| Crystal | System | Method | Remark | Largest C-C bond length change, adsorbed minus free molecule [Å] | Largest Δr(C–H) upon adsorption [Å] |
|---|---|---|---|---|---|
| Pt(MeCp)Me3 adsorbed on bare Si0.5Ge0.5(100), with buckled dimers (p(2×2)) | coverage 0.82 per nm², intact | r2SCAN+rVV10 | partly dissociated, with a bond stretched by over 18%; one random arrangement of the alloy; at best metastable, as a reacted form is lower in r2SCAN+rVV10 | -0.055 | 0.016 |